DFT results

Formula	Case	Functional	Remark	RA_doped − RA_clean [fΩ m²]	Specific resistance [fΩ m²]	Average electron reflection coefficient [%]	Landauer conductance per unit cross-sectional area [×10¹⁵ S/m²]
S at the Σ3 (111)[1-10] symmetric tilt grain boundary (coherent twin) in fcc Rh	substituting for Rh, 1.33 solute atoms per nm²	PBEsol + Landauer transport	the same calculation in r2SCAN missed its lab check on pure metals' clean boundaries; may not be converged	0.0953	0.173	27.6	1.594
Zn substituting for Al at the Σ5 (310)[001] symmetric tilt grain boundary in CsCl-type RuAl	1.18 solute atoms per nm²	LAK + Landauer transport	the same calculation in r2SCAN missed its lab check on pure metals' clean boundaries; may not be converged	0.060	2.63	77.4	0.2944
N at the (11$\bar{2}$4)[1$\bar{1}$00] symmetric tilt grain boundary in hcp Ru	interstitial occupancy, solute areal density of 1.55×10¹⁴ cm⁻²	r2SCAN + Landauer transport	this method missed its lab check on pure metals' clean boundaries; may not be converged	-0.094	0.649	53.4	0.8226
C segregated to the Σ11 (113)[1$\bar{1}$0] symmetric tilt GB in face-centred cubic Cu	interstitial occupancy, solute areal density of 3.14×10¹⁴ cm⁻²	r2SCAN + Landauer transport	this method missed its lab check on pure metals' clean boundaries	0.38	0.445	33.5	0.7529
C at the Σ11 (332)[1-10] symmetric tilt grain boundary in bcc Mo	interstitial, 4.3 solute atoms per nm²	r2SCAN + Landauer transport	this method missed its lab check on pure metals' clean boundaries; may not be converged	0.129	1.04	55.7	0.5338
interstitial N at the Σ5(210)[001] STGB in CsCl-type NiAl	GB solute coverage = 2.73 atoms nm⁻²	PBEsol + Landauer transport	the same calculation in r2SCAN missed its lab check on pure metals' clean boundaries; may not be converged	0.188	0.971	49.8	0.5130
F segregated to the Σ11 (113)[1$\bar{1}$0] symmetric tilt GB in face-centred cubic Ir	taking the place of iridium atoms, 8.16 solute atoms per square nanometre	PBEsol with spin–orbit coupling + Landauer transport	the same calculation in r2SCAN missed its lab check on pure metals' clean boundaries; the solute changed the boundary's structure	0.499	0.831	61.7	0.7424
Ta on the Ti sublattice at the (011) twin in C54 TiSi$_{2}$	0.88 solute atoms per nm², axes named a < b < c	PBEsol + Landauer transport	the same calculation in r2SCAN missed its lab check on pure metals' clean boundaries; the solute hardly binds there; the solute's site lies off the boundary plane; may not be converged	0.054	0.837	33.9	0.4043
(101) symmetric tilt grain boundary about the [010] axis in θ-CuAl$_{2}$, with Cl replacing Al	GB solute coverage = 4.34 atoms nm⁻²	r2SCAN + Landauer transport	this method missed its lab check on pure metals' clean boundaries; a lower structure of the clean boundary exists; may not be converged	0.373	1.04	50.4	0.4843